Formula & Case & Theory & Remark & Result \\
\hline
a Ga vacancy with added H near the interface of Al2SiO5 on GaN(0001) & 3.5 Å into the GaN from interface 1, the Ga face, (0001), of GaN against Al2SiO5 & r2SCAN & one site in one model; the defect moves or rebonds away from this site; includes a wider rearrangement of the stack; the same calculation in HSE06 missed its lab check & transition level above valence band of GaN (+2/-1) 0.97 eV \\
atomic Cl on Al-terminated RuAl(100) with 5.6 Cl per nm² preadsorbed & surface cell area 1.07 nm² & optB88-vdW//rev-vdW-DF2 & the same calculation in rev-vdW-DF2 missed its lab check on clean surfaces; the search may have missed a lower arrangement of the layer & adsorption energy (negative if bound) -3.75 eV; change in adsorption energy from the clean surface (positive if weaker) 0.49 eV \\
SiH2Cl2* → SiHCl2* + H* on Si-terminated C54-TiSi2(111) with 5.9 I/nm² preadsorbed & surface cell area 1.36 nm² & RPBE//rev-vdW-DF2 & the layer has a lower arrangement that the search missed; the surface itself rearranges; counts from the reactant's rearranged layer; the top may be too high, as its layer is in a higher form than the reactant's & energy of the transition state relative to the gas-phase reactant 1.80 eV \\
Si3N4(0001) (β phase, NH2: 6.0 nm⁻², NH: 6.0 nm⁻²) & C atom (in a molecule with no bond to the surface; bonded to 3 H and C; one of 3 alike) of intact adsorbed tBuCOOH, θ = 0.67 nm⁻² & PBEsol ΔSCF on r2SCAN+rVV10 geometries & its lab check passed, but had no case like this & core-level C 1s binding energy (from the vacuum level of the adsorbate-free surface, calibrated to one measured line) 288.82 eV \\